First-principles data

When La2RuTiO6 (Fm-3m) (at 15 GPa) is calculated with PBE0, the calculated smallest direct gap is 2.855 eV.
We ran PET-OMat-S (machine-learned potential) on cubic Li3NbS4 (P-43m) and found that its shear modulus (Hill average) is 6.28 GPa, its Young's modulus (Hill average) is 15.90 GPa, its elastic constant C11 is 30.41 GPa, its elastic constant C12 is 1.83 GPa, its elastic constant C44 is 3.35 GPa and its Poisson's ratio (Hill average) is 0.267.